Task: estimate the SCAN result for SrPb (space group P4/mmm).
Answer: DOS within ~0.4 eV of EF 0.453 states/eV per atom

Task: estimate the PBE result for B2 ruthenium monoaluminide.
Answer: DOS within ~0.4 eV of EF 0.756 states/eV per atom, isotropically averaged Drude plasma energy 7.673 eV and product of resistivity and electron mean free path, averaged over directions 5.634 10⁻¹⁶ Ω m²